## orthorhombic CsRb₂KH₄ [Cmmm, no. 65]
PET-OMAD-S (machine-learned potential) results
lowest zone-center optical phonon frequency (negative if imaginary): 34.52 1/cm

## trigonal MgLaPt₂Al₂ [P3̄m1, no. 164]
MACE-MPA-0 (machine-learned potential) results
arithmetic mean of the Voigt and Reuss shear moduli: 34.70 GPa
polycrystalline Young's modulus (Hill): 91.65 GPa
single-crystal elastic constant C11: 162.6 GPa
single-crystal elastic constant C12: 84.47 GPa
single-crystal elastic constant C13: 47.16 GPa
single-crystal elastic constant C33: 111.7 GPa

## tetragonal Au₂PdCuIn₂ [P4̄m2, no. 115]
DFT (r2SCAN) results
computed bandgap: 0.00 eV

## Ga2NP [R3m], +2% uniaxial strain along [1-100], other dimensions held
optB88-vdW results
computed bandgap: 0.00 eV

## Ti3PtB4 [Pmmm]
PET-OMat-S (machine-learned potential) results
formation energy from the elements: -0.98 eV atom⁻¹

## monoclinic SnPtS₂TeSe [C2/m, no. 12], +2.4% strain along [010], no Poisson relaxation
r2SCAN+D3(BJ) results
strain energy: 5.356 meV/atom
stress along the uniaxial loading direction (positive for tension): 2.931 GPa

## monoclinic PbMg₄Te₃Se₂ [C2/m, no. 12]
SOGGA results
remark: doubtful
orientationally averaged effective hole mass (harmonic average): 0.386 m_0

## orthorhombic InGa₂P₂Sb [Imm2, no. 44], -2.25% axial strain in the [010] direction
DD-PBE0 results
computed bandgap: 0.62 eV

## tetragonal ScZrIr₂ [P4/mmm, no. 123]
DFT (PBEsol) results
remark: without LO-TO splitting
top zone-centre optical mode: 293 1/cm

## orthorhombic AgYAl₄ [Immm, no. 71]
LDA (VWN) results
density of states N(E) averaged over approximately EF ± 0.2 eV: 0.411 states/eV per atom

## HfTi2N2 [C2/m]
PET-OMat-S (machine-learned potential) results
V/N: 12.5 Å³/atom

## orthorhombic RhGaS [Pmn2₁, no. 31]
PET-OMat-S (machine-learned potential) results
formation energy from the elements: -0.49 eV atom⁻¹